Ti$_{3}$TaCo$_{8}$ intermetallic (space group R3m) / EAM (force field) / average volume per atom 13.1 Å³ per atom
ZrSSe, sheet / r²SCAN / softest optical mode frequency at q = 0 (negative if unstable) 59.51 cm⁻¹
GeSi$_{9}$ (space group R3m) / GFN1-xTB (tight binding) (remark: without LO-TO splitting) / maximum zone-center phonon frequency (no LO-TO splitting) 443 cm⁻¹
Zn$_{4}$SeTe$_{3}$ (space group P3m1) / GW (G0W0 from PBE) / calculated minimum direct band gap 1.319 eV